Calculated properties

Within DFT (LDA), FeNiB in #46 is found to have a magnetic moment of 0.67 μB/atom. Within hybrid DFT (HSE06), TaIrNiZn in #119 is found to have a theoretical band gap of 0.00 eV. A neutral Ge_As center (site 4 of 4) in a sheet of GeAs2 (supercell size: 48 atoms) was studied in WC, where its work function equals 4.86 eV. Within PBEsol+SOC, a (110)-oriented surface of Ag2MnCr2S6 in #12 (10.1 Å thick film) is found to have a largest spin moment on one atom of 3.127 μB and a largest orbital moment on one atom, in size of 0.036 μB. Within hybrid DFT (HSE06), Co2ZrSi2 in #139 is found to have a volume of 13.1 Å³/atom. Within hybrid DFT (HSE06), a (100)-oriented surface of Ag2Cu7 in #12 (20.8 Å thick film) is found to have a density of states within about 0.2 eV of the Fermi level of 0.221 states/eV per atom. Mn7Fe9 in #221 was studied in DFT-PBEsol, where its lattice constant a equals 5.550 Å. A neutral V_Sn center (site 5 of 6) in ordered Sn0.6Si0.4 in #8 (30-atom simulation cell, Si-rich chemical potentials) was studied in DFT (r2SCAN), where its formation energy equals 1.46 eV. Within PBEsol+DMFT, an As_Se center in Ba2RuO2Se2 in #12 (doped with 25% arsenic) is found to have a largest lasting moment of a d shell in the paramagnet of 1.663 μB and a largest instantaneous moment of a d shell of 2.115 μB. Within r2SCAN+D4, a (100)-oriented surface of ordered AgIn0.5Ga0.5SeTe in #5 (15.6 Å thick film) is found to have an ionization potential of 5.51 eV. A (100)-oriented surface of Ru3RhAl4 in #139 (6.3 Å thick film) was studied in r2SCAN+D3(BJ) (remark: doubtful), where its density of states within about 0.2 eV of the Fermi level equals 0.683 states/eV per atom. Within DFT-PBEsol, a neutral V_Sr center (22-fold site) in Sr2ScO3F in #129 (supercell size: 28 atoms) (remark: doubtful: the moment doesn't fit the electron count, so bands are partly filled on this k-mesh) is found to have a net spin moment of the cell of 1.875 μB and a largest spin moment on one atom of 0.381 μB. A Sn_Al center in Ag2ZnAlTe4 in #82 (1 out of 4) was studied in rMS-RPBEl, where its density of states within about 0.4 eV of the Fermi level equals 0.459 states/eV per atom. A neutral V_Rh center in LaRhPdGa2 in #129 (supercell size: 30 atoms) was studied in DFT-PBEsol, where its density of states within about 0.4 eV of the Fermi level equals 0.573 states/eV per atom. Within DFT-PBEsol, a (110)-oriented surface of TiTa2NbC4 in #99 (8.8 Å thick film) is found to have a theoretical band gap of 0.00 eV. Within DFT (r2SCAN), LaGd2Al3F18 in #71 is found to have a magnetic moment of 0.58 μB/atom. A (010)-oriented surface of Ag2SnSe2Te in #36 (3.8 Å thick film) was studied in HISS, where its theoretical band gap equals 2.12 eV. Within WC, SrCa2Zn9 in #166 (remark: doubtful: it includes the strain energy of another functional's geometry) is found to have a formation energy of -0.25 eV/atom. Sr2PtSn6 in #164 was studied in DFT-PBEsol, where its theoretical band gap equals 0.00 eV. Within WC, Nb2Ru3In in #123 is found to have a density of states within about 0.2 eV of the Fermi level of 0.844 states/eV per atom. ordered CuAl0.5Ga0.5Br4 in #5 was studied in hybrid DFT (HSE06), where its onset of strong absorption (10 per μm) equals 4.054 eV, its reflectance at 589 nm equals 10.84 %, its refractive index at 589 nm equals 1.982, its extinction coefficient at 589 nm equals 0.000, its refractive index at 193 nm equals 2.238 and its extinction coefficient at 193 nm equals 0.600. Within BEEF-vdW, a (11-20)-oriented surface of Hf2S in #194 (6.7 Å thick film) is found to have a work function of 3.71 eV. Sc4BiTe3 in Pmm2 was studied in DFT-PBEsol, where its volume equals 25.2 Å³/atom. Within DFT-PBEsol, MgSc3Fe2 in #123 is found to have a volume of 17.3 Å³/atom. When RbCaF3 (Pm-3m) is measured, the band gap is 10.9 eV. Within HISS, RbCaF3 in #127 is found to have a theoretical band gap of 9.78 eV. Within hybrid DFT (HSE06), MgHgZn6SeSTe6 in Cm is found to have a volume of 28.2 Å³/atom. Within DFT (r2SCAN), DyOF in R-3m is found to have a largest spin moment on one atom of 4.844 μB. Within TASK, Ti2Rh in Cmcm is found to have a density of states within about 0.2 eV of the Fermi level of 0.779 states/eV per atom. As measured, undoped SiO2 (phase not stated) has a band gap of 9.0 eV (indirect). Pd substituting for Si (site 1 of 2) in keatite (SiO2) in P43212 (1 in 12) was studied in DFT (r2SCAN), where its theoretical widest gap near the Fermi level equals 2.753 eV and its theoretical gap between filled and empty levels equals 0.557 eV. Within hybrid DFT (HSE06), titanium-site vanadium in tetragonal PbTiO3 (doped with 25% vanadium) is found to have a theoretical widest gap near the Fermi level of 3.318 eV, a theoretical gap between filled and empty levels of 3.318 eV and a net spin moment of the cell of 1 μB. The (100) surface of Pd3In2Sb in Cmcm (12.2 Å film) was studied in hybrid DFT (HSE06), where its work function equals 4.29 eV. Within DFT (r2SCAN), ordered Sn0.125Si0.375Ge0.5 in #42 is found to have a theoretical widest gap near the Fermi level of 0.694 eV and a theoretical gap between filled and empty levels of 0.694 eV.